First-principles data

r²SCAN+rVV10 with HSE06 band edges run on WSSe/PtSTe vdW heterojunction finished: conduction band discontinuity ΔE_c (positive if higher in WSSe) = 0.417 eV
r²SCAN+rVV10 with HSE06 band edges run on Mo0.5W0.5S2/WSeS vdW heterojunction finished: conduction band discontinuity ΔE_c (positive if higher in Mo0.5W0.5S2) = 0.00400 eV
r²SCAN+rVV10 with HSE06 band edges run on PtS2/HfNI vdW heterojunction finished: conduction band discontinuity ΔE_c (positive if higher in PtS2) = -0.369 eV
r²SCAN+rVV10 with HSE06 band edges run on GeBi2Te4/In2Se3-tet vdW heterojunction finished: conduction band discontinuity ΔE_c (positive if higher in GeBi2Te4) = -0.712 eV
r²SCAN+rVV10 with HSE06 band edges run on WSSe/MoTeSe vdW heterojunction finished: conduction band discontinuity ΔE_c (positive if higher in WSSe) = 0.828 eV
r²SCAN+rVV10 with HSE06 band edges run on ZrNI/ZrNBr vdW heterojunction finished: conduction band discontinuity ΔE_c (positive if higher in ZrNI) = 0.232 eV
r²SCAN+rVV10 with HSE06 band edges run on HfSe2/In2Se3-oct vdW heterojunction finished: conduction band discontinuity ΔE_c (positive if higher in HfSe2) = 0.600 eV
r²SCAN+rVV10 with HSE06 band edges run on HfSSe/Mo0.5W0.5Se2 vdW heterojunction finished: conduction band discontinuity ΔE_c (positive if higher in HfSSe) = -1.08 eV
r²SCAN+rVV10 with HSE06 band edges run on CaI2/GaGeTe vdW heterojunction finished: conduction band discontinuity ΔE_c (positive if higher in CaI2) = 1.28 eV
r²SCAN+rVV10 with HSE06 band edges run on CaI2/GeSe vdW heterojunction finished: conduction band discontinuity ΔE_c (positive if higher in CaI2) = 0.702 eV
r²SCAN+rVV10 with HSE06 band edges run on LaOCl/MoTeSe vdW heterojunction finished: conduction band discontinuity ΔE_c (positive if higher in LaOCl) = 2.01 eV
r²SCAN+rVV10 with HSE06 band edges run on ZrSSe/HfNI vdW heterojunction finished: conduction band discontinuity ΔE_c (positive if higher in ZrSSe) = -1.06 eV
r²SCAN+rVV10 with HSE06 band edges run on GaS on SnS2 finished: conduction band discontinuity ΔE_c (positive if higher in GaS) = 1.41 eV
r²SCAN+rVV10 with HSE06 band edges run on SnS/MoTe2 vdW heterojunction finished: conduction band discontinuity ΔE_c (positive if higher in SnS) = 0.741 eV
r²SCAN+rVV10 with HSE06 band edges run on SrFI/BiOBr vdW heterojunction finished: conduction band discontinuity ΔE_c (positive if higher in SrFI) = 3.07 eV
r²SCAN+rVV10 with HSE06 band edges run on ZrS2/phosphorene vdW heterojunction (remark: unreliable, as it has next to no gap) finished: conduction band discontinuity ΔE_c (positive if higher in ZrS2) = -1.07 eV
r²SCAN+rVV10 with HSE06 band edges run on SnS/ZrNBr vdW heterojunction finished: conduction band discontinuity ΔE_c (positive if higher in SnS) = 1.49 eV
r²SCAN+rVV10 with HSE06 band edges run on MoTeS/WSi2N4 vdW heterojunction finished: conduction band discontinuity ΔE_c (positive if higher in MoTeS) = -1.82 eV
r²SCAN+rVV10 with HSE06 band edges run on PtTe2/PbI2 vdW heterojunction finished: conduction band discontinuity ΔE_c (positive if higher in PtTe2) = 0.347 eV
r²SCAN+rVV10 with HSE06 band edges run on MgBr2/SbI3 vdW heterojunction finished: conduction band discontinuity ΔE_c (positive if higher in MgBr2) = 1.89 eV
r²SCAN+rVV10 with HSE06 band edges run on Ca(OH)2/GeSe vdW heterojunction finished: conduction band discontinuity ΔE_c (positive if higher in Ca(OH)2) = 2.06 eV
r²SCAN+rVV10 with HSE06 band edges run on GeS/MoSi2N4 vdW heterojunction finished: conduction band discontinuity ΔE_c (positive if higher in GeS) = 0.474 eV
r²SCAN+rVV10 with HSE06 band edges run on CdCl2/Bi2Te3 vdW heterojunction finished: conduction band discontinuity ΔE_c (positive if higher in CdCl2) = 1.45 eV
r²SCAN+rVV10 with HSE06 band edges run on SrFI/MoSe2 vdW heterojunction finished: conduction band discontinuity ΔE_c (positive if higher in SrFI) = 2.01 eV
r²SCAN+rVV10 with HSE06 band edges run on MoSTe/Bi2Te3 vdW heterojunction (remark: unreliable, as it has next to no gap) finished: conduction band discontinuity ΔE_c (positive if higher in MoSTe) = 1.65 eV
r²SCAN+rVV10 with HSE06 band edges run on InOBr/CdPSe3 vdW heterojunction finished: conduction band discontinuity ΔE_c (positive if higher in InOBr) = -0.457 eV
r²SCAN+rVV10 with HSE06 band edges run on CdI2/WSe2 vdW heterojunction finished: conduction band discontinuity ΔE_c (positive if higher in CdI2) = -0.0392 eV
r²SCAN+rVV10 with HSE06 band edges run on antimonene/InSe vdW heterojunction finished: conduction band discontinuity ΔE_c (positive if higher in antimonene) = 0.573 eV
r²SCAN+rVV10 with HSE06 band edges run on ZrSe3 on HfNBr finished: conduction band discontinuity ΔE_c (positive if higher in ZrSe3) = -0.543 eV
r²SCAN+rVV10 with HSE06 band edges run on PbI2/InSe vdW heterojunction finished: conduction band discontinuity ΔE_c (positive if higher in PbI2) = -0.190 eV
r²SCAN+rVV10 with HSE06 band edges run on CdI2/SnS2 vdW heterojunction finished: conduction band discontinuity ΔE_c (positive if higher in CdI2) = 1.37 eV
r²SCAN+rVV10 with HSE06 band edges run on MgBr2 on SnSe2 finished: conduction band discontinuity ΔE_c (positive if higher in MgBr2) = 2.91 eV